Calculated properties

## SnF4(001), reaction Sn* + 4 F* + 2 Hacnac(g) → Sn vacancy + SnF2(acnac)2(g) + 2 HF(g) (acnac = 4-iminopent-2-en-2-olate) at a top Sn atom (originally bonded to 6 F), 1.65 nm² cell
ωB97M-V//r2SCAN+rVV10 results
remark: r2SCAN+rVV10 missed its lab check on which materials etch
overall reaction energy per removed atom: 3.18 eV

## Au adatom on a free-standing 1T-HfSe2 monolayer containing a single top-layer Se vacancy
RPBE on r2SCAN+rVV10 geometries results
remark: the same calculation in r2SCAN+rVV10 missed its lab check
transition-state energy for passing through the sheet, relative to an adatom on the pristine sheet: 0.39 eV

## an extra La atom in amorphous MgSiO3, charge +3, mean over cells
r²SCAN results
remark: not checked against measurements; a learned potential made the glass; a lower path may be missing
barrier for 10 Å migration out of its deepest site: 3.84 eV

## hydroxylated w-ZnO(10-10) (3.0 terminal OH, 3.0 bridging OH and 3.0 H2O per nm²), reaction O-H* + Si2Cl6 → O-Si(SiCl3)Cl2* + HCl (first ligand exchange; SiCl3 = trichlorosilyl), 1.34 nm² surface cell
transition-state theory on ωB97M-V//r2SCAN+rVV10 results
remark: r2SCAN+rVV10 missed its lab check on barriers; a barrierless path may exist; a lower path may exist
decadic logarithm of the rate per available site in 1/s, from the gas phase over the barrier, at 1 Torr and 200 °C: 3.5
decadic logarithm of the rate per available site in 1/s, from the gas phase over the barrier, at 1 Torr and 300 °C: 2.9
decadic logarithm of the rate per available site in 1/s, from the gas phase over the barrier, at 1 Torr and 400 °C: 2.6

## zircon-type ZrSiO4, H(i)–La(Zr) center, charge 0, C1 symmetry, atom: the defect's H, with 1 O as neighbours
r²SCAN results
highest local vibrational mode (LVM) frequency with only this atom allowed to move: 3168 cm-1
second-highest vibrational wavenumber from the single-atom partial Hessian (all other atoms frozen): 1200 cm-1
Einstein wavenumber along the softest principal axis (all other atoms fixed): 704 cm-1

## added silver atom in amorphous silicon oxycarbide with 9% C and no H, +1 charge state, Fermi level at the middle of the gap, averaged over supercells using the most stable site in each
r2SCAN+rVV10 on r2SCAN geometries results
remark: not checked against measurements; the glass is a bond-switching model
incorporation energy with respect to bulk Ag: 1.69 eV
dissolution energy with respect to a free Ag atom: -1.48 eV

## amorphous In-Zn oxide (In:Zn = 5:1), O atom (bonded to 3 In; 3.06 Å from the defect) at an O vacancy holding one H (charge +1; as H on metal; the missing O was bonded to 3 In and 1 Zn; nearest metals In at 2.1 Å, In at 2.2 Å, In at 2.6 Å, Zn at 3.3 Å and In at 3.4 Å)
r²SCAN results
remark: such values missed their lab check; a learned potential made the glass
¹⁷O quadrupole coupling constant (C_Q): 5.39 MHz
EFG tensor asymmetry: 0.33

## reaction HCOOH* → HCO* + OH* on Rh(211) precovered with 1.7 (MeCp) per nm², surface cell area 1.78 nm²
harmonic transition-state theory on RPBE//rev-vdW-DF2 results
remark: the layer has a lower arrangement that the search missed; any barrier to entering the layer is left out
base-10 logarithm of the reaction probability per incident gas molecule at 300 °C, if not blocked by the layer: -5.1

## amorphous Ga-Zn-O with Ga:Zn = 1:5, Zn atom (bonded to 4 O at 1.96 to 2.04 Å), undefected host, quenched structure no. 7
r²SCAN results
remark: such values missed their lab check; a learned potential made the glass
nuclear quadrupole coupling constant C_Q of ⁶⁷Zn: 16.4 MHz
EFG tensor asymmetry: 0.70

## beta-Ga2O3 [C2/m], K on Ga's site, on the Ga site with 6 O neighbours at a mean 2.00 Å, net spin 1 μB at charge -1 and 0 μB at charge -2
HISS results
remark: one charge is never the lowest (negative U); this method missed its lab check
(−/2−) double acceptor level above the valence band: 2.21 eV
(−/2−) double acceptor level below the conduction band: 3.18 eV

## bare (11-20) face of 4H-SiC, Br atom (bonded to Si of the surface) of reacted HBr (split into Br (on Si) and H (on C)), adsorbed at an areal density of 0.93/nm²
r2SCAN ΔSCF on r2SCAN+rVV10 geometries results
remark: not checked against measurements; other products may be lower
Br 3d5/2 binding energy minus that of Br bonded to H in gaseous HBr: -3.20 eV
Br 3d5/2 CLS in the initial-state approximation, relative to Br bonded to H in isolated HBr molecules: -0.59 eV
Br 3d5/2 BE shift due to final-state effects, referenced to Br bound to H in HBr vapor: -2.61 eV

## initially bare rutile TiO2(110) surface at HBr coverage of 7.8 nm⁻², removal of one surface atom as H2O(g), 1.15 nm² surface cell
rev-vdW-DF2//r2SCAN+rVV10 results
remark: not checked against measurements; a rebuilt layer, which a real surface needn't reach; an upper bound; sensitive to the slab's thickness
lowest-energy removal cost among the sites examined, any ligands taken off the surface: 0.70 eV

## gaseous SnF2(NH2)2, name: diamidodifluorotin
binary-encounter-Bethe (BEB) theory on G0W0 levels//ωB97X-D3(BJ) results
remark: not checked against measurements
electron ionization (EI) cross-section peak energy: 89 eV

## gaseous AlH(nBu), name: butylhydridoaluminium
G0W0@ωB97X-D3(BJ)//ωB97X-D3(BJ) results
remark: not checked against measurements
IE of occupied level 13, numbered from the top with degenerate levels merged: 19.0 eV
IE of occupied level 14, numbered from the top with degenerate levels merged: 21.0 eV
IE of occupied level 15, numbered from the top with degenerate levels merged: 23.2 eV
IE of occupied level 16, numbered from the top with degenerate levels merged: 25.4 eV

## reaction SiH2I2* → SiH2I* + I* on Si-terminated CoSi2(111) precovered with 3.4 (EtCp) per nm², surface cell area 1.49 nm²
harmonic transition-state theory on rev-vdW-DF2 results
remark: this method missed its lab check on clean surfaces' barriers; the layer has a lower arrangement that the search missed; a lower path may have been missed; no saddle, and the path may rise further
lg(k_fwd/s⁻¹) at 200 °C: -8.8
lg(k_fwd/s⁻¹) at 300 °C: -4.8
lg(k_fwd/s⁻¹) at 400 °C: -1.9
base-10 logarithm of the reaction probability per incident gas molecule at 300 °C, if not blocked by the layer: -18.0

## aqueous-phase silicon–nitrogen bond hydrolysis assisted by H2SO4 in silicon nitride modeled as the Si(NH2)2(OH)-NHSiH3 cluster, associative mechanism, 3 additional explicit waters, preformed etchant complex at 1 mol/L
LC-ωPBE-D3(BJ)/SMD//B3LYP-D4 results
remark: this method missed its lab check
relative Gibbs energy of TS4 (hydrogen transfer, 25 °C, separated reactants taken as zero): -65.9 kJ mol⁻¹
Gibbs free energy change from the separated reactants to the fourth intermediate (an adduct) at 25 °C: -62.6 kJ mol⁻¹

## N$_{2}$H$_{4}$* → 2 NH$_{2}$* on Cl-precovered Ir(111) (7.8 Cl/nm²), 1.03 nm² cell
harmonic transition-state theory on optB88-vdW//rev-vdW-DF2 results
remark: the same calculation in rev-vdW-DF2 missed its lab check on clean surfaces' barriers; the layer rearranges into a higher form than its reference, and a lower one may exist; the search may have missed a lower arrangement of the layer; the saddle is mainly another motion than the bond's breaking
lg(k_fwd/s⁻¹) at 200 °C: 4.3
lg(k_fwd/s⁻¹) at 300 °C: 6.1
lg(k_fwd/s⁻¹) at 400 °C: 7.4
log10 of the reverse rate constant in s⁻¹ at 300 °C, per site at unit coverages: 8.8

## Hf0.75Zr0.25O2:Mg (6.25 cat%) in the monoclinic P21/c phase with compensating V_O on 3.12% of sites, zero external stress, random alloy modelled by one Hf23Zr7Mg2O62 SQS
r2SCAN+rVV10 results
ECN(O): 3.4
mean bond length around O: 2.123 angstrom

## bixbyite In2O3 [Ia-3], Hf on In's site next to Zn on In's site, charge 0, on the In site with 6 O at 2.13 to 2.23 Å and the In site with 6 O at 2.18 Å, atom: Zn with 6 O at 2.11 to 2.34 Å, part of the defect
HSE06 ΔSCF on r2SCAN geometries results
remark: such values missed their lab check, which had only other elements
Zn 2p binding energy minus that of zinc substituting for indium in charge state -1: 0.52 eV

## sinoite (disilicon dinitride oxide), F(O)–F(O) center, Q = -1, S = 1/2, point group ~Cs
DD-PBE0 on HSE06 geometries results
remark: this charge is never the stable one
net spin magnetization summed over all F sites: 0.18 electrons
net spin magnetization summed over all N sites: 0.20 electrons
net spin magnetization summed over all O sites: 0.01 electrons
net spin magnetization summed over all Si sites: 0.61 electrons

## reaction HfCp2(NH)* + H* → HfCp(NH)* + CpH* on Hf/N-terminated HfN(100)
harmonic transition-state theory on r2SCAN+rVV10//rev-vdW-DF2 results
remark: the same calculation in rev-vdW-DF2 missed its lab check on barriers; the saddle is only one stage's, and another may be higher; the barrier may be far too high, as the path may not begin at the reactant's lowest pose; DFT didn't follow the whole path
log10 of the reverse rate constant in s⁻¹ at 300 °C, per site at unit coverages: -1.6

## wurtzite ZnO with 4.17% of the anions replaced by S, unstrained Zn48O46S2 supercell
r2SCAN+rVV10 results
average internal cell parameter u, in units of c: 0.3794

## Pd2Si [P-62m], Cd on Si's site, the lowest of the inequivalent sites, rich limits set by the pure elements or spontaneous vacancies, ignoring other compounds
optB86b-vdW on r2SCAN geometries results
remark: not checked against measurements
solution energy of Cd under Pd-rich conditions, relative to bulk Cd: -0.90 eV
solution energy of Cd under Si-rich conditions, relative to bulk Cd: 1.12 eV

## an extra Ni atom in hydrogenated amorphous silicon, with 10% H, charge 0, mean over cells
r²SCAN results
remark: not checked against measurements; a learned potential made the glass; a saddle is unconfirmed
barrier for 10 Å migration out of its deepest site: 1.24 eV

## GaN(0001), with OH on three in four of the top Ga atoms and H2O on the rest, Si atom (in Cl5Si2; bonded to 2 Cl and Si, and to O of the surface) of the adsorbed product of the step O-H* + Si2Cl6 → O-Si(SiCl3)Cl2* + HCl (SiCl3 = trichlorosilyl), coverage 0.95 per nm²
r2SCAN on r2SCAN+rVV10 geometries results
remark: the slab has an unscreened polarization field; the surface is metastable, as it has a lower form; the product may have lower forms
ground-state Bader charge of Si: 2.30 e
atoms-in-molecules (AIM) charge on Si with the core vacancy present and its charge counted: 1.68 e
Bader electrons gained by the adsorbate upon core-hole creation (overestimates the charge transfer): 0.28

## third intermediate in the aqueous cleavage of the Si-O bond of Si-OH at a corner of the cage Si4O6, whose other corners bear H (a cluster model of SiO2) by water, 3 further explicit waters, in pure water, associative path; at this point: adduct
ωB97M-V/SMD//B3LYP-D4 results
Si–O(leaving group) Wiberg bond index: 0.42
intrinsic atomic orbital (IAO) charge on the Si center: 1.87 e
IAO charge on the leaving O: -0.71 e

## zinc-blende GeSi [F-43m], P(i), ordered structure, -1 charge state
r²SCAN results
distance between P and its 2nd closest neighboring Ge atom: 2.79 angstrom
k_stretch(P–Ge) for the 2nd closest Ge atom to P: 1.5 eV/Å²
P–Ge distance (3rd nearest Ge atom): 3.00 angstrom
P–Ge stretching force constant for the 3rd nearest Ge atom: 1.5 eV/Å²
P–Si distance (3rd nearest Si atom): 3.06 angstrom
P–Si stretching force constant for the 3rd nearest Si atom: -0.1 eV/Å²

## hafnium dioxide (HfO2) [Pca2_1], Mg(Hf)–Mg(Hf) center, most stable geometry for each charge state
HSE results
remark: not checked against measurements
relaxation volume in charge state -2 with the Fermi level at the valence band maximum: 4.6 Å3
relaxation volume in charge state -2 with the Fermi level at the conduction band minimum: 1.8 Å3
dE_f/dε_∥ ((001) biaxial strain, tension positive, charge state -2, E_F = E_VBM): 6 meV/%
first derivative of the defect formation energy with respect to tensile strain, [100] uniaxial stress, q = -2, Fermi level pinned at the top of the valence band: 71 meV/%

## non-crystalline GeS2, one N2 molecule, bottleneck of one cell, d(center–nearest atom) = 2.48 Å in the unperturbed host, guest–host d_min = 2.76 Å for N···S
rev-vdW-DF2 on r2SCAN+rVV10 geometries results
remark: not checked against measurements; a learned potential made the glass; one of the path's saddles is unconfirmed, so the barrier may be too low
activation energy of permeability (peak of the lowest-barrier path across the glass, gas-phase reference): 0.48 eV
diffusion activation energy E_D (maximum along the most favourable pathway through the glass, measured from the most stable site): 0.67 eV

## perovskite BaZrO3 with 1 Y for Zr and 1 interstitial H in 8 formula units, lowest arrangement found, stress-free, space group P1, pseudocubic axes a ≤ b ≤ c, single domain at 0 K and fixed strain
GGA-PBEsol results
remark: not checked against measurements; the cell is polar, so this may be a frozen ferroelectric's response
b-axis large-signal dielectric constant κ for a ±1 MV/cm field swing: 61.0
polarization change ΔP along b under a field of 1 MV/cm applied in the stiffer sense: 5.22 μC/cm2
energy-storage density W at E = 1 MV/cm (E ∥ b, stiffer polarity): 2.58 J/cm³
induced polarisation along the b axis at 1 MV/cm (softer polarity): 5.41 μC/cm2
W_st (1 MV/cm, E ∥ b, softer sense): 2.69 J/cm³

## InAlP2 [P-4m2], vanadium (V, which isn't a vacancy) on In's site
DD-RSH-CAM results
remark: this method missed its lab check on levels
photoluminescence linewidth at 300 K for recombination of a valence-band hole with the defect in charge state -1: 0.29 eV

## AlSc [Pm-3m], dissolved Ta, rich limits from the elemental reference phases or the onset of spontaneous vacancy formation, neglecting secondary compound phases
r²SCAN results
remark: this method missed its lab check
equilibrium activation energy for diffusion by the Sc vacancy mechanism, relative to its most stable site (Sc-rich limit): 4.72 eV
equilibrium activation energy for diffusion by the Sc vacancy mechanism, relative to its most stable site (Al-rich limit): 1.94 eV